Calculated properties

We ran PBEsol ΔSCF on r2SCAN geometries on a Ta atom (bonded to 1 C at 1.82 Å and 5 N at 2.14 to 2.67 Å; bonded to the added C; 0.3 Å outside the electrode's outer plane) at C on O's site (2.1 Å into the amorphous Al2O3 from the electrode's outer plane) in a stack of amorphous Al2O3 layer between (001)-oriented TaN electrodes with an additional 4.8 oxygen atoms per square nanometre (remark: atoms' shifts narrowly missed their lab check; one small model of the interface; the stack has a lower, rebuilt form) and found that its Ta 4f CLS vs. the same atom with the defect absent is -1.29 eV, its initial-state component of the Ta 4f CLS vs. the same atom in the defect-free cell is -1.64 eV and its Ta 4f chemical shift due to final-state effects, relative to the same atom in the defect-free system is 0.35 eV.